First-principles data

formula	space group	system	method	remark	result
Mg4 O12 Ti3 Zr1	P1̄	-	rSCAN	doubtful: it includes the strain energy of another functional's geometry	formation energy referenced to the Pnma phases of MgTiO₃ and MgZrO₃ 9.859 meV/atom
Ga1 Nb1 O5 Sr1	C2/c	-	SevenNet-0 (machine-learned potential)	-	bulk modulus K 100 GPa
Bi1 O3 Sb1	P2₁	-	HSE	doubtful: it includes the strain energy of another functional's geometry	formation energy referenced to the P21/c phases of Bi₂O₃ and Sb₂O₃ -4.648 meV/atom
Ru4 V3 Zn1	R3̄m	-	HSE	doubtful: it includes the strain energy of another functional's geometry	enthalpy of formation -0.48 eV/atom
O4 Sn3 Zn1	Amm2	2D sheet, 1L	HSE06+D3	doubtful	valence band maximum below the vacuum level 5.42 eV
As5 B1 Ga2 In2	I4̄m2	(100) slab, 7.9 Å slab	HSE	-	calculated electronic band gap 0.71 eV
SnGe2Se2Te	P3m1	-	PET-MAD-S 1.6 (machine-learned potential)	-	bulk modulus K 28 GPa
FeIr7	I4/mmm	Mn substituting for Fe, 1 in 4	GGA-PBEsol	doubtful	M_tot per cell 0.308 Bohr magnetons
Al1 Ga2 Hf2	Fdd2	(100) slab, 7.0 Å slab	HSE	-	average DOS within approximately ±0.2 eV of the Fermi level 0.466 states/eV per atom
Cd2 Hg3 S2 Te6 Zn3	C2	-	r²SCAN	-	cell volume per atom 30.1 Å3/atom
G-phase Ti₆Ni₇Al₁₆	-	neutral nickel vacancy (V_{Ni}) (site 2 of 2), 29-site supercell	r²SCAN	-	average outward movement of the atoms coordinating the defect site -0.024 Å; largest atomic shift in the host crystal 0.094 Å
Co1 Cu1 P1	P4/nmm	-	HSE	-	calculated electronic band gap 0.00 eV